P21/c monoclinic phase of Hf<sub>0.5</sub>Zr<sub>0.5</sub>O<sub>2</sub> with Ba dopants at 6.25% of cation sites and charge-neutralizing O vacancies at 3.12% of sites, fully relaxed Hf<sub>15</sub>Zr<sub>15</sub>Ba<sub>2</sub>O<sub>62</sub> supercell, one special quasi-random structure
functional: DFT-PBEsol
remark: not checked against measurements
one third of the trace of the optical dielectric tensor: 5.09

tetragonal (P42/nmc) ZrO2 with Gd on 6.25% of the cation sites and Nb on 6.25% of the cation sites, stress-free, one quasi-random Zr28Gd2Nb2O64 cell
functional: DFT-r2SCAN
remark: not checked against measurements
one third of the trace of the optical dielectric tensor: 5.09

P21/c ZrO<sub>2</sub> with 6.25% of the cations replaced by Sc and 6.25% by Ta, fully relaxed Zr<sub>28</sub>Sc<sub>2</sub>Ta<sub>2</sub>O<sub>64</sub> supercell, one special quasi-random structure
functional: r2SCAN+rVV10
remark: not checked against measurements
one third of the trace of the optical dielectric tensor: 4.92

monoclinic (P21/c) Hf0.5Zr0.5O2 with Be on 3.12% of the cation sites and compensating vacancies on 1.56% of the O sites, stress-free, one quasi-random Zr16Hf15BeO63 cell
functional: DFT (LDA)
remark: not checked against measurements
one third of the trace of the optical dielectric tensor: 5.06

Lu- and Ta-codoped o-Hf<sub>0.5</sub>Zr<sub>0.5</sub>O<sub>2</sub> (Pca2₁), Lu at 12.5% and Ta at 12.5% of the cation sublattice, fully relaxed Hf<sub>12</sub>Zr<sub>12</sub>Lu<sub>4</sub>Ta<sub>4</sub>O<sub>64</sub> supercell, one special quasi-random structure
functional: DFT-PBEsol
remark: not checked against measurements
one third of the trace of the optical dielectric tensor: 5.36

P21/c ZrO<sub>2</sub> with 3.12% of the cations replaced by Ca and 3.12% by Mo, fully relaxed Zr<sub>30</sub>CaMoO<sub>64</sub> supercell, one special quasi-random structure
functional: DFT (LDA)
remark: not checked against measurements
one third of the trace of the optical dielectric tensor: 5.42

P21/c monoclinic phase of HfO<sub>2</sub> with La dopants at 18.8% of cation sites and charge-neutralizing O vacancies at 4.69% of sites, fully relaxed Hf<sub>26</sub>La<sub>6</sub>O<sub>61</sub> supercell, one special quasi-random structure
functional: DFT (LDA)
remark: not checked against measurements
one third of the trace of the optical dielectric tensor: 4.87

monoclinic (P21/c) Hf0.5Zr0.5O2 with Ba on 6.25% of the cation sites and Ta on 12.5% of the cation sites, stress-free, one quasi-random Hf13Zr13Ta4Ba2O64 cell
functional: DFT-HSE06
remark: not checked against measurements; the monoclinic phase is strongly distorted
one third of the trace of the optical dielectric tensor: 4.40

P21/c monoclinic phase of ZrO<sub>2</sub> with Te dopants occupying 12.5% of cation sites, fully relaxed Zr<sub>28</sub>Te<sub>4</sub>O<sub>64</sub> supercell, one special quasi-random structure
functional: DFT (LDA)
remark: not checked against measurements
one third of the trace of the optical dielectric tensor: 5.61

P42/nmc tetragonal ZrO<sub>2</sub> containing 6.25% scandium and 3.12% molybdenum on the metal sites, fully relaxed Zr<sub>29</sub>Sc<sub>2</sub>MoO<sub>64</sub> supercell, one special quasi-random structure
functional: DFT-r2SCAN
remark: not checked against measurements
one third of the trace of the optical dielectric tensor: 5.11

P21/c monoclinic phase of HfO<sub>2</sub> with Gd dopants at 12.5% of cation sites and charge-neutralizing O vacancies at 3.12% of sites, fully relaxed Hf<sub>28</sub>Gd<sub>4</sub>O<sub>62</sub> supercell, one special quasi-random structure
functional: r2SCAN+rVV10
remark: not checked against measurements
one third of the trace of the optical dielectric tensor: 4.48

tetragonal (P42/nmc) Hf0.5Zr0.5O2 with Al on 6.25% of the cation sites and compensating vacancies on 1.56% of the O sites, stress-free, one quasi-random Hf15Zr15Al2O63 cell
functional: DFT (LDA)
remark: not checked against measurements; the cell is held, and may deform if free
one third of the trace of the optical dielectric tensor: 5.27